{"compound": "orthorhombic Ba2CuSe3", "space_group": "Immm", "method": "mBEEF", "atomic volume [Å^3/atom]": 30.8}
{"compound": "tetragonal YZrSb", "space_group": "I4/mmm", "method": "GGA-PBEsol", "atomic volume [Å^3/atom]": 24.3}